First-principles data

[DFT (LDA)] GaLiPdTi in F4̄3m, cubic: computed direct gap E_g,dir = 1.356 eV
[DSH] Hf₂O₈SiSn in Immm, orthorhombic: computed direct gap E_g,dir = 5.044 eV
[DFT-r2SCAN] Ag₂CaSi₂ in I4/mmm, tetragonal: density of electronic states g(E) within roughly 0.2 eV on either side of the Fermi level = 0.267 states/eV per atom, direction-averaged ω_p = 5.519 eV, ħω_p,ab = 5.137 eV, bare c-axis plasma frequency ω_p,c = 6.214 eV, orientation-averaged ρλ product = 15.02 10⁻¹⁶ Ω m², bulk resistivity × MFP, basal plane = 17.45 10⁻¹⁶ Ω m²
[WC] AlBaInPd in R3m, rhombohedral: density of electronic states g(E) within roughly 0.2 eV on either side of the Fermi level = 0.853 states/eV per atom, average electron speed at the Fermi level = 3.772 10⁵ m/s